Ge₂Si₅C [Amm2], substitutional oxygen impurity at the carbon site, 1 in 4 | DFT-HSE06 | substitution energy: -2.3 eV
LaAu₂ZnGa₂ [P3̄m1], (112̄0) surface plane, 8.8 Å film | HSEsol (remark: doubtful: it includes the strain energy of another functional's geometry) | surface energy: 1.2 J/m2
zirconium(IV) oxide (ZrO₂), (001)-oriented film, about 8 Å thick | WC | electron affinity: 3.2 eV
VCo2Ga [Fm-3m], Ir substituting for Co, 25% Ir | SCAN | density of states within about 0.4 eV of the Fermi level: 0.344 states/eV per atom | net spin moment of the cell: 4 μB | largest spin moment on one atom: 1.502 μB
Ta₃Nb₂VC₆ [C2/m] | BEEF-vdW (remark: doubtful: it includes the strain energy of another functional's geometry) | formation energy: -0.6 eV/atom
Hf₅NbIn₂ [I4/mmm], (100) surface plane, 6.5 Å film | DFT-HSE06 (remark: doubtful: it includes the strain energy of another functional's geometry) | surface energy: 1.8 J/m2
SnSi₁₁ [Pm], substitutional boron impurity at the silicon site (site 6 of 11), 1 in 22 | TPSS (remark: doubtful: it includes the strain energy of another functional's geometry) | substitution energy: 0.9 eV
Na2MnZrSe4 [P2/m] | DFT-PBEsol (remark: not the ground state; doubtful: the moment doesn't fit the electron count, so bands are partly filled on this k-mesh) | density of states within about 0.4 eV of the Fermi level: 0.231 states/eV per atom | spin polarisation near the Fermi level: 38.25 % | largest spin moment on one atom: 4.258 μB
Zr₈CO₃ [C2/m], neutral interstitial carbon, 36-atom cell, from the pure elements | MS-PBEl (remark: doubtful: it includes the strain energy of another functional's geometry) | formation energy: -1.5 eV
Sr₂N₂I [P1̄], substitutional sodium impurity at the strontium site, 1 in 12 | r2SCAN+SOC | density of states within about 0.4 eV of the Fermi level: 0.411 states/eV per atom
LaY5Bi6 [C2/m], Ge substituting for Bi (site 2 of 2), 1 in 18 | DFT-PBEsol | substitution energy: 0.6 eV
BaSrSI2 [P1] | vdW-DF-cx (remark: doubtful: it includes the strain energy of another functional's geometry) | energy of mixing from Sr2SI2 and Ba2SI2 in the R-3m structure: 5.762 meV/atom
SrRuFeO₆ [P312] | PET-OMat-S (machine-learned potential) (remark: without LO-TO splitting) | highest zone-center phonon: 663 cm-1
ordered Ba₀.₅Ca₀.₅Rh₃Ge₂ [P6/mmm] | HSEsol | calculated band gap: 0.0 eV
Ca₂CuZn₄Si₃ [C222] | DFT-r2SCAN | lattice constant a: 5.718 Å | lattice constant b: 5.755 Å | lattice constant c: 10.61 Å
Pd₇SeTe₈ [C2/m], middle pair | r2SCAN+SOC | density of states within about 0.4 eV of the Fermi level: 0.525 states/eV per atom